DFT results

When the reaction O-H* + HfCp2Me2 → O-Hf(C5H5)2Me* + CH4 (HfCp2Me2 = bis(cyclopentadienyl)dimethylhafnium) at a full inhibitor layer of butylphosphonic acid (bound by BuPO3H2 + OH* → PC4H10O3* + H2O; 3.4 per nm²) on amorphous SiO₂ film surface with an areal OH density of 4.1/nm² (A = 1.45 nm², P = 10 Pa) is calculated with transition-state theory on r2SCAN+rVV10 (remark: not checked against measurements; from a constrained structure, not a true saddle; one patch of a glass that a learned potential made; the final products' energy is unknown; the slab has a lower form; with estimated vibrations), the log₁₀ of the net reaction rate per surface site (s⁻¹) at 150 °C, side reactions ignored is -34.6, the log₁₀ of the net reaction rate per surface site (s⁻¹) at 250 °C, side reactions ignored is -28.3 and the log₁₀ of the net reaction rate per surface site (s⁻¹) at 350 °C, side reactions ignored is -24.1.